DFT results

Compound; Symmetry; System; Theory; Volume per atom [Å3/atom]
Ti2ZrPb3O9; Pmm2; under biaxial strain of -1.5% in the (100) plane; PET-OMat-S+D3(BJ) (machine-learned potential); 13.3
Al2CuAuO4; P-6m2; pressurized to 9 GPa; r2SCAN meta-GGA; 10.1
Sn2GeSiO8; P2/m; under biaxial strain of +1.5% in the (001) plane; revPBE+D3(BJ); 10.7
In3GaN4; P3m1; -; DFT-LDA; 14.0